Computed values

According to r²SCAN, L12 Rh₃Zr has a number of 4d electrons per zirconium atom in filled states of 2.9, an occupied Zr 4d band center relative to the Fermi level of -2.89 eV, a number of 4d electrons per rhodium atom in filled states of 8.2 and an occupied Rh 4d band center relative to the Fermi level of -2.61 eV. According to r²SCAN, SnNi₂LaN [Cmcm, no. 63] has a number of 5d electrons per lanthanum atom in filled states of 1.9, an occupied La 5d band center relative to the Fermi level of -2.74 eV, a number of 4f electrons per lanthanum atom in filled states of 0.2, an occupied La 4f band center relative to the Fermi level of -1.97 eV, a number of 3d electrons per nickel atom in filled states of 8.8 and an occupied Ni 3d band center relative to the Fermi level of -1.89 eV. At the r²SCAN level, PbPdYb [P-62m, no. 189] shows a number of 5d electrons per ytterbium atom in filled states of 1.7, an occupied Yb 5d band center relative to the Fermi level of -3.41 eV, a number of 4f electrons per ytterbium atom in filled states of 13.7, an occupied Yb 4f band center relative to the Fermi level of -0.28 eV, a number of 4d electrons per palladium atom in filled states of 9.3 and an occupied Pd 4d band center relative to the Fermi level of -3.16 eV. According to r²SCAN, Ni₂PaThAs₂ [P-3m1, no. 164] has a number of 4p electrons per arsenic atom in filled states of 3.6 and an occupied As 4p band center relative to the Fermi level of -4.08 eV. According to r²SCAN, Zn₃Hf₂Sc₃ [Immm, no. 71] has a number of 3d electrons per scandium atom in filled states of 2.1, an occupied Sc 3d band center relative to the Fermi level of -1.53 eV, a number of 5d electrons per hafnium atom in filled states of 3.3, an occupied Hf 5d band center relative to the Fermi level of -1.67 eV, a number of 3d electrons per zinc atom in filled states of 9.9 and an occupied Zn 3d band center relative to the Fermi level of -7.30 eV. According to r²SCAN, Pt₃RhSc₂Si₄ [P-4m2, no. 115] has a number of 3p electrons per silicon atom in filled states of 2.9 and an occupied Si 3p band center relative to the Fermi level of -4.52 eV. At the r²SCAN level, SrPd7Sn2P2 [C2/m] shows a number of 4d electrons per palladium atom in filled states of 9.3, an occupied Pd 4d band center relative to the Fermi level of -3.35 eV, a number of 5s electrons per tin atom in filled states of 1.5, an occupied Sn 5s band center relative to the Fermi level of -7.59 eV, a number of 5p electrons per tin atom in filled states of 2.5 and an occupied Sn 5p band center relative to the Fermi level of -3.56 eV. According to r2SCAN+rVV10, SnIn₂BiSe₄ [P2/m, no. 10] has a number of 5s electrons per tin atom in filled states of 1.8, an occupied Sn 5s band center relative to the Fermi level of -6.23 eV, a number of 5p electrons per tin atom in filled states of 1.8, a number of 4p electrons per selenium atom in filled states of 4.5 and an occupied Se 4p band center relative to the Fermi level of -3.50 eV. At the r²SCAN level, ordered W₀.₅Mo₀.₅Rh [Pmm2, no. 25] shows a number of 5d electrons per tungsten atom in filled states of 4.8, an occupied W 5d band center relative to the Fermi level of -2.74 eV, a number of 4d electrons per molybdenum atom in filled states of 5.2, an occupied Mo 4d band center relative to the Fermi level of -2.56 eV, a number of 4d electrons per rhodium atom in filled states of 8.1 and an occupied Rh 4d band center relative to the Fermi level of -3.20 eV. At the r2SCAN+rVV10 level, PuPaTl₂S₄ [P2/m, no. 10] shows a number of 6s electrons per thallium atom in filled states of 1.9, an occupied Tl 6s band center relative to the Fermi level of -5.87 eV, a number of 6p electrons per thallium atom in filled states of 0.9, a number of 6d electrons per protactinium atom in filled states of 2.4, a number of 5f electrons per protactinium atom in filled states of 1.8 and an occupied Pa 5f band center relative to the Fermi level of -1.34 eV. At the r²SCAN level, Sc3Sb2P [Fddd] shows a number of 3d electrons per scandium atom in filled states of 1.8, an occupied Sc 3d band center relative to the Fermi level of -2.33 eV, a number of 5s electrons per antimony atom in filled states of 1.6, an occupied Sb 5s band center relative to the Fermi level of -9.29 eV, a number of 5p electrons per antimony atom in filled states of 4.0 and an occupied Sb 5p band center relative to the Fermi level of -2.42 eV. At the r²SCAN level, Al₅CuPtCa [Imm2, no. 44] shows a number of 5d electrons per platinum atom in filled states of 9.1, an occupied Pt 5d band center relative to the Fermi level of -4.58 eV, a number of 3d electrons per copper atom in filled states of 9.7, an occupied Cu 3d band center relative to the Fermi level of -4.11 eV, a number of 3p electrons per aluminum atom in filled states of 2.3 and an occupied Al 3p band center relative to the Fermi level of -3.71 eV.